DFT results

Crystal, Space group, System, Theory, Result
AsP, P3m1, "neutral vacancy on the P sublattice, 36 atoms/cell", r2SCAN+D3(BJ), density of electronic states g(E) within roughly 0.4 eV on either side of the Fermi level 0.189 states/eV per atom
Nb3B4, Immm, "(100) surface plane, 6.3 Å thick", r²SCAN, density of electronic states g(E) within roughly 0.2 eV on either side of the Fermi level 0.374 states/eV per atom